Calculated properties

r²SCAN predicts that ScCuAl (space group P$\bar{6}$2m) has an electrons per atom (filled shells, Sc 3d) of 1.9, a band centre from the Fermi level (filled shells, Sc 3d) of -1.88 eV, an electrons per atom (filled shells, Cu 3d) of 9.7, a band centre from the Fermi level (filled shells, Cu 3d) of -3.67 eV, an electrons per atom (filled shells, Al 3p) of 2.7 and a band centre from the Fermi level (filled shells, Al 3p) of -2.77 eV.
r²SCAN predicts that Ba$_2$UO$_5$ (space group C2/c) has an electrons per atom (filled shells, O 2p) of 4.8 and a band centre from the valence band top (filled shells, O 2p) of -1.71 eV.
r2SCAN+rVV10 gives K$_4$Br$_2$ClF (space group Imma) an electrons per atom (filled shells, K 3p) of 6.0, a band centre from the valence band top (filled shells, K 3p) of -11.74 eV, an electrons per atom (filled shells, Br 4p) of 5.8, a band centre from the valence band top (filled shells, Br 4p) of -0.75 eV, an electrons per atom (filled shells, Cl 3p) of 5.8 and a band centre from the valence band top (filled shells, Cl 3p) of -1.56 eV.
r²SCAN gives ScNb$_5$ (space group Cmmm) an electrons per atom (filled shells, Sc 3d) of 1.8, a band centre from the Fermi level (filled shells, Sc 3d) of -1.42 eV, an electrons per atom (filled shells, Nb 4d) of 4.3 and a band centre from the Fermi level (filled shells, Nb 4d) of -1.61 eV.
r²SCAN gives Y$_3$Rh$_2$IrIn$_3$ (space group P$\bar{6}$2m) an electrons per atom (filled shells, In 5s) of 1.1, a band centre from the Fermi level (filled shells, In 5s) of -6.02 eV, an electrons per atom (filled shells, In 5p) of 2.1 and a band centre from the Fermi level (filled shells, In 5p) of -2.75 eV.
r2SCAN+U gives CaIrO3-type diiron trioxide an electrons per atom (filled shells, Fe 3d) of 5.7, a band centre from the valence band top (filled shells, Fe 3d) of -6.03 eV, an electrons per atom (filled shells, O 2p) of 5.2 and a band centre from the valence band top (filled shells, O 2p) of -3.26 eV.
r2SCAN+U gives GaGeMoO$_6$ (space group P4$_2$nm) an electrons per atom (filled shells, Ga 4s) of 0.5, a band centre from the valence band top (filled shells, Ga 4s) of -6.33 eV, an electrons per atom (filled shells, Ga 4p) of 0.7, a band centre from the valence band top (filled shells, Ga 4p) of -4.45 eV, an electrons per atom (filled shells, Ge 4s) of 0.6 and a band centre from the valence band top (filled shells, Ge 4s) of -8.00 eV.
r²SCAN predicts that CaAgAu$_4$In$_2$ (space group R$\bar{3}$m) has an electrons per atom (filled shells, Ag 4d) of 9.9, a band centre from the Fermi level (filled shells, Ag 4d) of -4.67 eV, an electrons per atom (filled shells, Au 5d) of 9.7, a band centre from the Fermi level (filled shells, Au 5d) of -4.59 eV, an electrons per atom (filled shells, In 5s) of 1.5 and a band centre from the Fermi level (filled shells, In 5s) of -5.70 eV.
r²SCAN gives MgZn$_{11}$Ga (space group C2/m) an electrons per atom (filled shells, Zn 3d) of 10, a band centre from the Fermi level (filled shells, Zn 3d) of -7.99 eV, an electrons per atom (filled shells, Ga 4s) of 1.6, a band centre from the Fermi level (filled shells, Ga 4s) of -7.32 eV, an electrons per atom (filled shells, Ga 4p) of 3.7 and a band centre from the Fermi level (filled shells, Ga 4p) of -4.29 eV.
r²SCAN gives Co$_2$NiGe$_2$ (space group Pmma) an electrons per atom (filled shells, Ge 4p) of 2.9 and a band centre from the Fermi level (filled shells, Ge 4p) of -4.22 eV.
r²SCAN predicts that HfMo$_3$ (space group Immm) has an electrons per atom (filled shells, Hf 5d) of 3.0, a band centre from the Fermi level (filled shells, Hf 5d) of -2.17 eV, an electrons per atom (filled shells, Mo 4d) of 5.2 and a band centre from the Fermi level (filled shells, Mo 4d) of -2.23 eV.
r²SCAN gives Cs$_3$AgF$_6$ (space group I4/mmm) an electrons per atom (filled shells, Cs 5p) of 5.9, a band centre from the valence band top (filled shells, Cs 5p) of -5.99 eV, an electrons per atom (filled shells, Ag 4d) of 8.9, a band centre from the valence band top (filled shells, Ag 4d) of -3.92 eV, an electrons per atom (filled shells, F 2p) of 5.7 and a band centre from the valence band top (filled shells, F 2p) of -2.35 eV.
r²SCAN predicts that Ce$_4$B$_2$N$_5$ (space group C2/m) has an electrons per atom (filled shells, Ce 5d) of 1.6, a band centre from the Fermi level (filled shells, Ce 5d) of -3.54 eV, an electrons per atom (filled shells, Ce 4f) of 1.1, a band centre from the Fermi level (filled shells, Ce 4f) of -0.86 eV, an electrons per atom (filled shells, B 2p) of 1.6 and a band centre from the Fermi level (filled shells, B 2p) of -4.90 eV.
r2SCAN+U gives Co$_2$(AsO$_4$)(OH) (cobalt(II) arsenate hydroxide) (space group Pnnm) an electrons per atom (filled shells, As 4p) of 1.2, a band centre from the valence band top (filled shells, As 4p) of -6.02 eV, an electrons per atom (filled shells, O 2p) of 5.1 and a band centre from the valence band top (filled shells, O 2p) of -3.92 eV.
r²SCAN predicts that V$_4$Mn$_2$Zn$_3$C$_3$ (space group C2/c) has an electrons per atom (filled shells, C 2p) of 3.4 and a band centre from the Fermi level (filled shells, C 2p) of -4.60 eV.
r²SCAN gives Y$_2$ScRh$_5$Si$_2$ (space group P4/mbm) an electrons per atom (filled shells, Si 3p) of 2.7 and a band centre from the Fermi level (filled shells, Si 3p) of -4.52 eV.
r²SCAN predicts that ZrFeB4 (space group Pbam) has an electrons per atom (filled shells, Zr 4d) of 2.9, a band centre from the Fermi level (filled shells, Zr 4d) of -4.26 eV, an electrons per atom (filled shells, Fe 3d) of 6.8, a band centre from the Fermi level (filled shells, Fe 3d) of -2.62 eV, an electrons per atom (filled shells, B 2p) of 2.6 and a band centre from the Fermi level (filled shells, B 2p) of -5.45 eV.
r²SCAN predicts that Zr$_4$Cu$_3$Ga (space group Pmm2) has an electrons per atom (filled shells, Ga 4p) of 2.6 and a band centre from the Fermi level (filled shells, Ga 4p) of -2.40 eV.
r²SCAN gives K$_2$YNb$_5$O$_{15}$ (space group Cmmm) an electrons per atom (filled shells, K 3p) of 6.0, a band centre from the valence band top (filled shells, K 3p) of -11.85 eV, an electrons per atom (filled shells, Y 4d) of 1.1, a band centre from the valence band top (filled shells, Y 4d) of -3.33 eV, an electrons per atom (filled shells, Nb 4d) of 2.5 and a band centre from the valence band top (filled shells, Nb 4d) of -4.02 eV.
r²SCAN predicts that Bi2MgMnS4Cl2 (space group C2/m) has an electrons per atom (filled shells, Bi 6s) of 1.9, a band centre from the valence band top (filled shells, Bi 6s) of -10.61 eV, an electrons per atom (filled shells, Bi 6p) of 2.2, an electrons per atom (filled shells, Mn 3d) of 5.3, a band centre from the valence band top (filled shells, Mn 3d) of -2.76 eV and an electrons per atom (filled shells, S 3p) of 4.8.
r2SCAN+rVV10 predicts that BaPdBiSb (space group Cmcm) has an electrons per atom (filled shells, Bi 6p) of 3.6, a band centre from the Fermi level (filled shells, Bi 6p) of -2.92 eV, an electrons per atom (filled shells, Sb 5s) of 1.7, a band centre from the Fermi level (filled shells, Sb 5s) of -9.46 eV, an electrons per atom (filled shells, Sb 5p) of 3.9 and a band centre from the Fermi level (filled shells, Sb 5p) of -2.79 eV.
r2SCAN+rVV10 gives C$_{15}$H$_9$F$_5$N$_2$O$_2$SSe (space group P$\bar{1}$) an electrons per atom (filled shells, C 2p) of 2.8, a band centre from the valence band top (filled shells, C 2p) of -5.07 eV, an electrons per atom (filled shells, H 1s) of 0.7, a band centre from the valence band top (filled shells, H 1s) of -6.22 eV, an electrons per atom (filled shells, O 2p) of 4.4 and a band centre from the valence band top (filled shells, O 2p) of -3.93 eV.
r²SCAN predicts that Y$_4$Ga$_2$O$_9$ (space group P2$_1$/c) has an electrons per atom (filled shells, Y 4d) of 1.1, a band centre from the valence band top (filled shells, Y 4d) of -2.14 eV, an electrons per atom (filled shells, Ga 4s) of 0.5, a band centre from the valence band top (filled shells, Ga 4s) of -5.07 eV, an electrons per atom (filled shells, Ga 4p) of 0.8 and a band centre from the valence band top (filled shells, Ga 4p) of -2.92 eV.
r²SCAN gives Li$_6$Si$_2$O$_7$ (hexalithium disilicate) (space group P$\bar{4}$2$_1$m) an electrons per atom (filled shells, Si 3p) of 0.9, a band centre from the valence band top (filled shells, Si 3p) of -3.64 eV, an electrons per atom (filled shells, O 2p) of 5.3 and a band centre from the valence band top (filled shells, O 2p) of -2.05 eV.
r2SCAN+rVV10 gives C20H17F5N2O2 (space group P1) an electrons per atom (filled shells, N 2p) of 3.7, a band centre from the valence band top (filled shells, N 2p) of -2.84 eV, an electrons per atom (filled shells, F 2p) of 5.2 and a band centre from the valence band top (filled shells, F 2p) of -6.39 eV.
r²SCAN gives Zr9Pd11 (space group I4/m) an electrons per atom (filled shells, Zr 4d) of 2.9, a band centre from the Fermi level (filled shells, Zr 4d) of -2.57 eV, an electrons per atom (filled shells, Pd 4d) of 9.2 and a band centre from the Fermi level (filled shells, Pd 4d) of -3.86 eV.
r²SCAN gives ZrMo2B4 (space group Immm) an electrons per atom (filled shells, Zr 4d) of 3.1, a band centre from the Fermi level (filled shells, Zr 4d) of -4.23 eV, an electrons per atom (filled shells, Mo 4d) of 5.1, a band centre from the Fermi level (filled shells, Mo 4d) of -3.66 eV, an electrons per atom (filled shells, B 2p) of 2.5 and a band centre from the Fermi level (filled shells, B 2p) of -5.14 eV.
r2SCAN+rVV10 predicts that RbNaScCl$_5$ (space group C2/c) has an electrons per atom (filled shells, Rb 4p) of 6.0, a band centre from the valence band top (filled shells, Rb 4p) of -8.43 eV, an electrons per atom (filled shells, Sc 3d) of 1.5, an electrons per atom (filled shells, Cl 3p) of 5.6 and a band centre from the valence band top (filled shells, Cl 3p) of -1.21 eV.
r2SCAN+rVV10 gives C8H7NO2 (space group P21) an electrons per atom (filled shells, C 2p) of 2.7, a band centre from the valence band top (filled shells, C 2p) of -5.14 eV, an electrons per atom (filled shells, H 1s) of 0.7, a band centre from the valence band top (filled shells, H 1s) of -6.26 eV, an electrons per atom (filled shells, O 2p) of 4.6 and a band centre from the valence band top (filled shells, O 2p) of -3.50 eV.
r²SCAN predicts that Sc$_2$RuAg$_3$ (space group P4/mmm) has an electrons per atom (filled shells, Sc 3d) of 1.8, a band centre from the Fermi level (filled shells, Sc 3d) of -2.07 eV, an electrons per atom (filled shells, Ru 4d) of 7.5, a band centre from the Fermi level (filled shells, Ru 4d) of -2.20 eV, an electrons per atom (filled shells, Ag 4d) of 9.8 and a band centre from the Fermi level (filled shells, Ag 4d) of -5.04 eV.
r²SCAN gives ZrTi5Co6 (space group Cmmm) an electrons per atom (filled shells, Zr 4d) of 3.3, a band centre from the Fermi level (filled shells, Zr 4d) of -2.71 eV, an electrons per atom (filled shells, Ti 3d) of 2.9, a band centre from the Fermi level (filled shells, Ti 3d) of -2.29 eV, an electrons per atom (filled shells, Co 3d) of 7.8 and a band centre from the Fermi level (filled shells, Co 3d) of -2.62 eV.
r²SCAN gives ZrNbCu$_2$Sn$_4$ (space group P4mm) an electrons per atom (filled shells, Zr 4d) of 3.3, a band centre from the Fermi level (filled shells, Zr 4d) of -2.07 eV, an electrons per atom (filled shells, Nb 4d) of 4.5, a band centre from the Fermi level (filled shells, Nb 4d) of -2.14 eV, an electrons per atom (filled shells, Cu 3d) of 9.7 and a band centre from the Fermi level (filled shells, Cu 3d) of -3.34 eV.